{"compound": "hexagonal InTaSe2", "space_group": "#187", "method": "r²SCAN+rVV10", "volume [Å³/atom]": 23.4}
{"compound": "orthorhombic UTaN3", "space_group": "#62", "method": "r2SCAN meta-GGA", "volume [Å³/atom]": 12.5}